First-principles data

AlGa3Se4TeS in Pm
functional: r²SCAN
energy of mixing from Ga4Se4TeS and Al4Se4TeS in the Pmm2 structure: 1.323 meV/atom